[r2SCAN+rVV10] amorphous As0.36S0.64 (remark: a learned potential made the glass): material density = 2.971 g cm⁻³, elastic modulus (E) = 13.5 GPa, mean coordination = 2.37, average bond length = 2.265 angstrom, formation energy = -0.0530 eV atom⁻¹
[r2SCAN+rVV10] amorphous Y0.52Ta0.48O1.98 (remark: a learned potential made the glass): material density = 6.938 g cm⁻³, elastic modulus (E) = 110 GPa, mean coordination of the cations = 6.50, average bond length = 2.175 angstrom, formation energy = -3.48 eV atom⁻¹
[r2SCAN+rVV10] amorphous Ge0.34Te0.26Se0.3S0.1 (remark: a learned potential made the glass): material density = 4.570 g cm⁻³, elastic modulus (E) = 20.9 GPa, mean coordination = 2.70, average bond length = 2.473 angstrom, formation energy = -0.106 eV atom⁻¹
[r2SCAN+rVV10] amorphous Hf0.53Al0.47O1.765 (remark: a learned potential made the glass): material density = 7.025 g cm⁻³, elastic modulus (E) = 153 GPa, mean coordination of the cations = 5.59, average bond length = 1.990 angstrom, formation energy = -3.50 eV atom⁻¹
[DFT-r2SCAN] amorphous Co0.44Fe0.33B0.23 (remark: a learned potential made the glass): material density = 7.842 g cm⁻³, mean coordination = 12.2, average bond length = 2.420 angstrom, formation energy = -0.00718 eV atom⁻¹
[r2SCAN+rVV10] amorphous Hf0.65Nb0.35O2.175 (remark: a learned potential made the glass): material density = 7.698 g cm⁻³, elastic modulus (E) = 131 GPa, mean coordination of the cations = 6.31, average bond length = 2.068 angstrom, formation energy = -3.40 eV atom⁻¹
[r2SCAN+rVV10] amorphous Zn40Sn31In18Al11 oxide (remark: a learned potential made the glass): material density = 5.984 g cm⁻³, elastic modulus (E) = 109 GPa, mean coordination of the cations = 5.06, average bond length = 2.034 angstrom, formation energy = -1.86 eV atom⁻¹
[r2SCAN+rVV10] amorphous In0.44Sn0.27Ga0.23Si0.06O1.665 (remark: a learned potential made the glass): material density = 6.180 g cm⁻³, elastic modulus (E) = 112 GPa, mean coordination of the cations = 5.37, average bond length = 2.052 angstrom, formation energy = -1.90 eV atom⁻¹
[r2SCAN+rVV10] amorphous Hf0.43Al0.37Zr0.2O1.815 (remark: a learned potential made the glass): material density = 6.644 g cm⁻³, elastic modulus (E) = 150 GPa, mean coordination of the cations = 5.80, average bond length = 2.024 angstrom, formation energy = -3.53 eV atom⁻¹
[r2SCAN+rVV10] amorphous In0.4Sn0.23Zn0.23W0.14O1.71 (remark: a learned potential made the glass): material density = 6.541 g cm⁻³, elastic modulus (E) = 91.3 GPa, mean coordination of the cations = 5.36, average bond length = 2.067 angstrom, formation energy = -1.83 eV atom⁻¹
[r2SCAN+rVV10] amorphous Ga0.08Si0.29Se0.63 (remark: a learned potential made the glass): material density = 3.442 g cm⁻³, elastic modulus (E) = 15.0 GPa, mean coordination = 2.80, average bond length = 2.319 angstrom, formation energy = -0.411 eV atom⁻¹
[r2SCAN+rVV10] amorphous Bi0.7Al0.3O1.5 (remark: a learned potential made the glass): material density = 7.247 g cm⁻³, elastic modulus (E) = 50.5 GPa, mean coordination of the cations = 4.74, average bond length = 2.146 angstrom, formation energy = -1.86 eV atom⁻¹